DFT results

## LiTlS2 [P-3m1]
r2SCAN+rVV10 results
cell volume per atom: 19.7 A^3/atom